NiAs-type SnCu (space group P63/mmc), neutral Cu vacancy, 32-atom cell by LDA → mean outward NN displacement Δr around the defect -0.067 Å, maximum host-atom displacement 0.087 Å
Cu1 Ga1 In1 O4 (space group R3m), neutral Ga vacancy (VGa), 28-atom cell by PBE → mean outward NN displacement Δr around the defect 0.190 Å, maximum host-atom displacement 0.302 Å